Computed values

Formula & Space group & Case & Theory & Remark & Result \\
\hline
α-quartz SiO$_2$ & No. 154 & iron at an interstitial site, total magnetic moment 3 μB for q = +1 and 4 μB for q = 0, metastable configuration at q = +1 & HISS & such values missed their lab check & vertical photoionisation energy for electron release from charge state 0 5.83 eV; classical (Franck-Condon) emission energy for radiative hole capture at charge 0 3.15 eV \\
monoclinic HfO$_2$ & - & carbon on the oxygen site, 4-fold Hf-coordinated O site, mean distance 2.20 Å, total magnetic moment 0 μB for q = 0 and 1 μB for q = -1 & DD-r2SCAN & one charge is never the lowest (negative U); a lower electronic state was found; such values missed their lab check & vertical photoionisation energy for electron release from charge state -1 5.45 eV \\